Calculated properties

Q: What does rev-vdW-DF2 give for P substituting for Te (site 2 of 3) in Ba2GaTe4 in #11 (substituted fraction x = 1/16) (remark: doubtful: the k-mesh, or the interpolation on it, may be too coarse)?
A: The density of states within about 0.4 eV of the Fermi level is 0.386 states/eV per atom.

Q: What does PET-OMat-S (machine-learned potential) give for the (010) surface plane of NiPd2Te2 in #72 (11.3 Å thick film)?
A: The surface energy is 0.20 J/m².

Task: estimate the r²SCAN result for a film, in (11-20) orientation, of Ni2P2Ta (around 15 Å in thickness, indices relative to the ordered structure's axes, outermost Ni exchanged for Ru).
Answer: density of states within about 0.2 eV of the Fermi level 0.527 states/eV per atom

Task: estimate the rev-vdW-DF2 result for Se6Sn2Ta in #148.
Answer: density of states within about 0.4 eV of the Fermi level 0.418 states/eV per atom

Q: What does GGA-PBEsol give for KPuCO5 in P63/mmc?
A: The largest spin moment on one atom is 2.366 μB.

Task: estimate the HSE result for the (110) surface plane of Ba2Se3 in #109 (10.7 Å thick film).
Answer: mean distance to the nearest neighbour 2.850 Å, distance between the film's outermost nuclei 10.98 Å and shortest distance between two atoms 2.383 Å

Task: estimate the HSE result for B substituting for C (site 2 of 3) in C3Hf4N4Zr3 in #8 (substituted fraction x = 1/9).
Answer: density of states within about 0.4 eV of the Fermi level 0.196 states/eV per atom

Q: What does r²SCAN give for the (11-20) surface plane of Ge2Pt2Zn in #164 (8.6 Å thick film)?
A: The density of states within about 0.2 eV of the Fermi level is 0.271 states/eV per atom.